Simulation summary

crystal & system & theory & remark & result \\
\hline
α-cristobalite SiO$_2$(101) at a single-silanol coverage of 4.9 groups/nm² & etch step (*O)3Si(SH) + HF(g) + H2O(g) → (*O)2SiF(SH) + *OH + H2O(g) (HF breaking the Si-O back bond, with H2O as the proton's relay), 1.63 nm² cell & r2SCAN+rVV10 & not checked against measurements & co-adsorption energy of both molecules before reaction (negative if bound) -1.41 eV; reaction energy (from the separated reactants to the separated products) 0.41 eV; reaction energy (from the separated reactants to the separated products, at the best site found) -0.49 eV; reaction energy (from the separated reactants to the adsorbed products, before desorption) -0.14 eV \\
amorphous Si$_3$N$_4$ with F and NH surface densities of 4.3 and 4.3 nm⁻², respectively & etch step (*N)SiF3 + HF(g) + NH3(g) → *NH + NH3(g) + SiF4(g) (HF breaking the last Si-N back bond, with NH3 as the proton's relay; once the site has reacted with 2 HF), at the Si that starts bonded to F at 1.57, F at 1.58, F at 1.58 and N at 1.67 Å, whose 1.67 Å bond breaks, 1.16 nm² cell & r2SCAN+rVV10 & not checked against measurements; one patch of a glass that a learned potential made; one site of one small amorphous model; the surface is metastable, as it has a lower form & co-adsorption energy of both molecules before reaction (negative if bound) -1.39 eV \\
Si(111) covered by 1 ML H (one per top Si atom) & etch step (*Si)SiF3 + HF(g) + H2O(g) → *SiH + H2O(g) + SiF4(g) (HF breaking the last Si-Si back bond, with H2O as the proton's relay; once the site has reacted with 2 HF), 1.15 nm² cell & RPBE//r2SCAN+rVV10 & not checked against measurements & co-adsorption energy of both molecules before reaction (negative if bound) -0.27 eV; reaction energy (from the separated reactants to the separated products, at the best site found) -1.99 eV; reaction energy (from the separated reactants to the adsorbed products, before desorption) -0.91 eV \\
H/Si$_{0.5}$Ge$_{0.5}$(100)-(2×1) at a coverage of one H on each dimer atom & etch step (*Si)SiF3 + HF(g) + H2O(g) → *SiH + H2O(g) + SiF4(g) (HF breaking the last Si-Si back bond, with H2O as the proton's relay; once the site has reacted with 2 HF), at the Si that starts bonded to F at 1.58, F at 1.59, F at 1.59 and Si at 2.33 Å, whose 2.33 Å bond breaks, 1.22 nm² cell & HSE06-D3(BJ)//r2SCAN+rVV10 with a ωB97M-V cluster correction & not checked against measurements; one random arrangement of the alloy & co-adsorption energy of both molecules before reaction (negative if bound) -0.69 eV \\
aminated monoclinic HfO$_2$ (001), bearing 3.8 bridging NH$_2$ per nm² and 3.8 bridging OH per nm² & etch step *Hf + *NH2 + HF(g) + NH3(g) → *Hf-F + NH3(g) + NH3(g) (HF turning NH2 into NH3, with NH3 as the proton's relay), 1.06 nm² cell & ωB97M-V//r2SCAN+rVV10 & not checked against measurements; the surface is metastable, as it has a lower form & co-adsorption energy of both molecules before reaction (negative if bound) -1.28 eV; reaction energy (from the separated reactants to the separated products) -0.22 eV; reaction energy (from the separated reactants to the separated products, at the best site found) -1.06 eV; reaction energy (from the separated reactants to the adsorbed products, before desorption) -1.92 eV \\
hydroxylated anatase TiO$_2$(001) bearing 4.7 terminal OH groups per nm² & etch step *Ti + *OH + HF(g) + HF(g) → *Ti-F + HF(g) + H2O(g) (HF turning OH into H2O, with a second HF as the proton's relay), 1.28 nm² cell & r2SCAN+rVV10 & not checked against measurements & co-adsorption energy of both molecules before reaction (negative if bound) -1.30 eV; reaction energy (from the separated reactants to the separated products, at the best site found) -0.47 eV \\
Ge(111) with a monolayer of H (one on each outermost Ge atom) & etch step (*Ge)3GeH + HF(g) + NH3(g) → (*Ge)3GeF + H2(g) + NH3(g) (HF replacing H, with NH3 as the proton's relay), 1.25 nm² cell & HSE06-D3(BJ)//r2SCAN+rVV10 & not checked against measurements & co-adsorption energy of both molecules before reaction (negative if bound) -0.83 eV; reaction energy (from the separated reactants to the separated products) -0.23 eV; reaction energy (from the separated reactants to the adsorbed products, before desorption) -0.52 eV; desorption energy of both gaseous products 0.30 eV \\